Computed values

HSE06 hybrid DFT predicts that orthorhombic Cu2ZnSiTe4 (Aem2) has a 50th-percentile optical transition energy of 4.330 eV.

DFT (PBEsol) predicts that rhombohedral HfSiC2 (R3m) (+2.25% uniaxial strain parallel to [0001]) has a 50th-percentile optical transition energy of 3.880 eV, a total energy per atom referenced to zero strain of 6.711 meV/atom and an axial stress under uniaxial loading (tensile positive) of 7.459 GPa.

DFT (PBEsol) gives tetragonal CuGa4AlTe8 (P-42m) a 50th-percentile optical transition energy of 3.095 eV.

DFT (PBEsol) gives cubic BaZrF6 (Fm-3m) ((110) in-plane biaxial strain of -1.5%) a 50th-percentile optical transition energy of 11.63 eV, a total energy per atom referenced to zero strain of 2.925 meV/atom and an average in-plane normal stress (+ tensile, − compressive) of -1.093 GPa.

DFT (PBEsol) predicts that corundum-type Ga2O3 (+2.25% shear, axes [11-20] and [1-100]) has a 50th-percentile optical transition energy of 9.379 eV, a total energy per atom referenced to zero strain of 1.600 meV/atom and a shear stress σs of 2.325 GPa.

HSE12s gives rhombohedral LiBi2NbO6 (R3) (R3 ordering, 71% unlike pairs) (remark: doubtful: a label or description may not fit the structure that was computed) a 50th-percentile optical transition energy of 7.275 eV.

r2SCAN meta-GGA gives NaBrF2 (R-3m) a 50th-percentile optical transition energy of 8.543 eV.

G0W0+BSE predicts that Ga5H9 (I4mm) (at 0.5 GPa) has a 50th-percentile optical transition energy of 6.077 eV.

r2SCAN meta-GGA predicts that monoclinic Bi2AlS4I (C2/m) ((001) in-plane biaxial strain of +1%) has a 50th-percentile optical transition energy of 4.261 eV, a total energy per atom referenced to zero strain of 1.255 meV/atom and an average in-plane normal stress (+ tensile, − compressive) of 0.797 GPa.

r2SCAN meta-GGA predicts that monoclinic Sr2SnF8 (C2/m) has a 50th-percentile optical transition energy of 14.24 eV.

rVV10 gives triclinic CH6N3O4Re (P-1) (at 4 GPa) a 50th-percentile optical transition energy of 7.167 eV.

rev-vdW-DF2 predicts that beta-SnS (Cmcm) has a 50th-percentile optical transition energy of 2.471 eV.

r2SCAN+D3(BJ) gives orthorhombic Li2BiSbS2Cl4 (Amm2) a 50th-percentile optical transition energy of 5.594 eV.

DFT (PBEsol) predicts that monoclinic Ga2Al3P5 (Cm) (-0.75% uniaxial strain parallel to [100]) has a 50th-percentile optical transition energy of 4.547 eV, a total energy per atom referenced to zero strain of 0.549 meV/atom and an axial stress under uniaxial loading (tensile positive) of -1.095 GPa.

DFT (PBEsol) gives paraelectric PbBi2Ta2O9 (same cell size and shape as BaBi2Ta2O9) a 50th-percentile optical transition energy of 5.816 eV.

r2SCAN meta-GGA predicts that tetragonal Mg2Hg3Se5 (I-4m2) (same cell size and shape as Mg2Hg3S5) has a 50th-percentile optical transition energy of 5.184 eV.

r2SCAN meta-GGA predicts that orthorhombic perovskite CaZrO3 (+1.6% uniaxial strain parallel to [010]) has a 50th-percentile optical transition energy of 8.678 eV, a total energy per atom referenced to zero strain of 2.396 meV/atom and an axial stress under uniaxial loading (tensile positive) of 3.897 GPa.

r2SCAN meta-GGA predicts that trigonal Sn2Cd6S7Se (P3m1) has a 50th-percentile optical transition energy of 5.075 eV.

rMS-RPBEl predicts that CsAlSe2 (Immm) (at 8 GPa) has a 50th-percentile optical transition energy of 6.855 eV.

mTASK gives β-MoSi2 (P6_222) (-1% uniaxial strain parallel to [11-20]) a 50th-percentile optical transition energy of 3.996 eV.

Hartree-Fock predicts that Bi3SbSe2Te4 (Pm) has a 50th-percentile optical transition energy of 7.059 eV.

PBEsol+D3(BJ) gives orthorhombic LaCu2BiO2Se2 (Cmm2) a 50th-percentile optical transition energy of 3.909 eV.

DFT-LDA predicts that trigonal ScGeIO6 (P312) (remark: doubtful: the cell's symmetry or starting geometry may have kept it from a lower structure) has a 50th-percentile optical transition energy of 6.208 eV.

DFT-LDA gives skippenite (Bi2Se2Te) (+1.2% uniaxial strain parallel to [0001]) a 50th-percentile optical transition energy of 2.175 eV and a hole effective mass (harmonic mean over directions) of 0.638 mₑ.

r2SCAN meta-GGA predicts that tetragonal Ge2SiN4 (I-42d) (+2% uniaxial strain parallel to [001]) has a 50th-percentile optical transition energy of 9.300 eV, a total energy per atom referenced to zero strain of 2.659 meV/atom and an axial stress under uniaxial loading (tensile positive) of 4.162 GPa.

r2SCAN meta-GGA gives orthorhombic MgPb3Se3Te (Pmm2) a 50th-percentile optical transition energy of 3.002 eV.

DFT (PBEsol) predicts that gamma-Si3N4 (Fd-3m) (+3% biaxial strain in the (111) plane, other dimensions held) has a 50th-percentile optical transition energy of 9.294 eV, a total energy per atom referenced to zero strain of 35.75 meV/atom and an average in-plane normal stress (+ tensile, − compressive) of 21.77 GPa.

AK13 gives MgCu2F8 (I422) a 50th-percentile optical transition energy of 4.180 eV.

r2SCAN meta-GGA gives orthorhombic Fr3RbBrCl3 (Amm2) (same cell size and shape as Fr3KBrCl3) a 50th-percentile optical transition energy of 10.90 eV.

r2SCAN meta-GGA gives orthorhombic AgInTe2 (Pmc2_1) a 50th-percentile optical transition energy of 3.844 eV and an energy per atom referenced to the Pna21 atomic arrangement of 4.059 meV/atom.

Hartree-Fock predicts that tetragonal Ba2CdSe2F2 (P-4m2) (+2.4% shear, axes [100] and [001]) has a 50th-percentile optical transition energy of 13.72 eV.

r2SCAN meta-GGA predicts that Ba3As2S8 (P-3m1) (+1.5% biaxial strain in the (0001) plane, other dimensions held) has a 50th-percentile optical transition energy of 6.506 eV, a total energy per atom referenced to zero strain of 2.658 meV/atom and an average in-plane normal stress (+ tensile, − compressive) of 1.116 GPa.